{"formula": "hydroxylated wurtzite ZnO(10-10), with 3.0 terminal OH, 3.0 bridging OH and 3.0 H2O per nm²", "case": "surface O atom (bonded to Zn, and to Si of the adsorbate; accepting 2 H bonds from O; 0.1 Å above the adsorbate-free surface's top heavy atom) beside the adsorbed product of the step O-H* + Si2Cl6 → O-Si(SiCl3)Cl2* + HCl (SiCl3 = trichlorosilyl), coverage 0.75 per nm²", "xc": "r²SCAN+rVV10", "remark": "the product may have lower forms", "bond length O-Zn [Å]": 1.94, "bond length O-Si (to the adsorbate) [Å]": 1.59, "shortest hydrogen-bond length from H to its acceptor (accepted from O) [Å]": 2.05}